- CdSc2SnO6 in R3, +0.5% uniaxial strain along [0001]: r²SCANh computed energy gap 4.09 eV
- Hf₅Al₂N₃ in R3̄m: SOGGA (remark: doubtful: it includes the strain energy of another functional's geometry) E_form -1.36 eV/atom
- ordered Hg₀.₂Cd₀.₈S₀.₂Se₀.₈ in R3m: Stillinger-Weber (force field) (remark: without LO-TO splitting) top zone-centre optical mode 358 cm⁻¹
- RbNa2P in Pmmn: PET-OMat-S (machine-learned potential) volume per atom 30.8 Å^3/atom
- Ta3Cr4 in I4/mmm, on the lattice of Ta3Nb4: HSE06 near-Fermi-level density of states (DOS, window half-width ≈ 0.2 eV) 0.558 states/eV per atom, spin polarisation of the electronic states near the Fermi level -71.57 %, largest local spin magnetic moment μ_spin 3.872 μ_B
- TaNb2N3 in R32: HSE06 E_form -1.30 eV/atom
- V₄W in R3̄m, at 1.5 GPa: r2SCAN volume per atom 13.7 Å^3/atom
- PbSi5 in Fmm2, -2% uniaxial strain along [100]: r2SCAN near-Fermi-level density of states (DOS, window half-width ≈ 0.4 eV) 0.119 states/eV per atom, E(ε) − E(0) 3.832 meV per atom, uniaxial tensile stress (negative in compression) -2.504 GPa